[HISS+SOC] TiTa2Nb2C4 (space group Cm): DOS near E_F (about ±0.4 eV) = 0.261 states/eV per atom
[HSE06] PdAuBi6 (space group R-3), neutral Au-on-Pd antisite defect (Au_{Pd}), 32-atom supercell: DOS near E_F (about ±0.4 eV) = 0.438 states/eV per atom
[optB88-vdW] Y4Zn3Al (space group Pmmm), substitutional Zr on the Y site (Zr_{Y}) (next to 2 Al and 6 Zn), 1-in-16 replacement: DOS near E_F (about ±0.4 eV) = 0.810 states/eV per atom
[r2SCAN] La3CuN3 (space group P4/mmm): DOS near E_F (about ±0.4 eV) = 0.215 states/eV per atom
[rMS-RPBEl] LaIrAl (space group Pnma), neutral Al-site vacancy (V_{Al}), 24-atom supercell: DOS near E_F (about ±0.4 eV) = 0.618 states/eV per atom
[HSE03] BaV2P2 (space group I4/mmm): DOS near E_F (about ±0.4 eV) = 0.533 states/eV per atom
[SG4] A15 Mo3Ir: DOS near E_F (about ±0.4 eV) = 1.070 states/eV per atom
[r²SCAN+rVV10] γ-TiCu (space group P4/nmm), substitutional Ta on the Ti site (Ta_{Ti}), 1-in-16 replacement: DOS near E_F (about ±0.4 eV) = 0.537 states/eV per atom
[HSE06] RuPdGa2 (space group Fm-3m): DOS near E_F (about ±0.4 eV) = 0.326 states/eV per atom
[PBEsol] NiAu2Ag3Pd6In3 (space group Cm) (remark: doubtful): DOS near E_F (about ±0.4 eV) = 0.792 states/eV per atom, spin polarization around the Fermi energy = -15.07 %, largest atomic spin magnetic moment = 0.330 μ_B, AuAgPd2In–NiAgPd2In mixing energy (R3m endmembers as reference) = 5.430 meV atom⁻¹
[r2SCAN] Ti3Pt2Si3 (space group Cmcm): DOS near E_F (about ±0.4 eV) = 0.559 states/eV per atom
[MS1] NbVMo2 (space group Fm-3m), neutral vanadium-on-Nb antisite defect, 32-atom supercell: DOS near E_F (about ±0.4 eV) = 0.729 states/eV per atom
[PBEsol] Y2BiO2 (space group I4/mmm), substitutional Sn on the Bi site (Sn_{Bi}), 1-in-5 replacement: DOS near E_F (about ±0.4 eV) = 0.152 states/eV per atom
[PBEsol] ZrPd2 (space group I4/mmm), neutral Pd-on-Zr antisite, 27-atom cell: DOS near E_F (about ±0.4 eV) = 0.537 states/eV per atom
[PBEsol] CrCoGe (space group P6_3/mmc), substitutional Si on the Ge site (Si_{Ge}), 1-in-12 replacement: DOS near E_F (about ±0.4 eV) = 1.060 states/eV per atom, spin polarization around the Fermi energy = 26.58 %, total magnetic moment per cell = 26.48 μ_B, largest atomic spin magnetic moment = 1.660 μ_B
[HSE06] AuSbTe2 (space group Cmmm), neutral Te-on-Sb antisite, 32-atom cell: DOS near E_F (about ±0.4 eV) = 0.408 states/eV per atom
[LDA] TaW3S7Te (space group P1), neutral S-site vacancy (V_{S}) (site 4 of 7), 24-atom supercell: DOS near E_F (about ±0.4 eV) = 0.200 states/eV per atom
[r2SCAN] TiMoCo6 (space group P4/mmm), substitutional Fe on the Co site (Fe_{Co}) (next to 8 Co, 2 Mo and 2 Ti), 1-in-24 replacement (remark: doubtful: the cells may be in different spin or electronic states, so their differences needn't come from the stated change): DOS near E_F (about ±0.4 eV) = 0.750 states/eV per atom, total magnetic moment per cell = 15.61 μ_B
[r2SCAN] WCo2Pt (space group I-4m2), neutral W-site vacancy (V_{W}), 36-atom supercell: DOS near E_F (about ±0.4 eV) = 0.616 states/eV per atom, spin polarization around the Fermi energy = -19.54 %, total magnetic moment per cell = 21.84 μ_B, largest atomic spin magnetic moment = 1.695 μ_B
[rSCAN] Ta3W4N7 (space group P-6m2), substitutional Sn on the W site (Sn_{W}) (site 1 of 2), doped with 25% tin: DOS near E_F (about ±0.4 eV) = 0.287 states/eV per atom
[r²SCAN+D3(BJ)] La4InTe3 (space group I4/mmm), neutral Te-site vacancy (V_{Te}) (site 1 of 2), 32-atom supercell: DOS near E_F (about ±0.4 eV) = 0.533 states/eV per atom
[PBEsol] MnRhCoGe (space group F-43m): DOS near E_F (about ±0.4 eV) = 0.395 states/eV per atom, spin polarization around the Fermi energy = 42.00 %, largest atomic spin magnetic moment = 3.342 μ_B
[PBEsol] Sr3Ag2Zn2P4 (space group P-3m1), neutral P-site vacancy (V_{P}) (4-fold site), 33-atom supercell: DOS near E_F (about ±0.4 eV) = 0.175 states/eV per atom
[PBEsol] Mg2NiAl3 (space group P6_3/mmc), neutral Ni-site vacancy (V_{Ni}), 36-atom supercell: DOS near E_F (about ±0.4 eV) = 0.349 states/eV per atom